First-principles data

[r2SCAN on HSE06 geometries] beta-Ga₂O₃ [C2/m], N_O-Hᵢ pair, charge +1, spin 1/2, on the O site with 3 Ga at a mean 1.87 Å, about C1 symmetry, nucleus: N with 3 Ga at 1.87 to 1.96 Å, part of the defect and with the most spin (remark: this charge is never the stable one): ¹⁴N nuclear quadrupole coupling constant = 3.96 MHz, local spin population from Voronoi analysis = 0.868 electrons
[r2SCAN on HSE06 geometries] wurtzite AlN [P63mc], Al on N's site, charge +3, spin 1/2, about C1 symmetry, nucleus: N with 4 Al at 1.81 to 1.89 Å, 3.07 Å from the atom with the most spin (remark: this charge is never the stable one): ¹⁴N nuclear quadrupole coupling constant = 0.50 MHz, local spin population from Voronoi analysis = 0.066 electrons
[r2SCAN on HSE06 geometries] wurtzite GaN [P6₃mc], B_Ga-Nᵢ pair, charge +2, spin 1/2, about Cs symmetry, nucleus: N with 2 N at 1.39 Å and 1 B at 1.45 Å, part of the defect and with the most spin: ¹⁴N nuclear quadrupole coupling constant = 4.21 MHz, local spin population from Voronoi analysis = 0.514 electrons
[r2SCAN on HSE06 geometries] β-Si₃N₄, V_Si, charge -3, spin 1/2, about Cs symmetry, nucleus: N with 3 Si at 1.72 to 1.78 Å, 2.83 Å from the atom with the most spin: ¹⁴N nuclear quadrupole coupling constant = -2.69 MHz, local spin population from Voronoi analysis = 0.014 electrons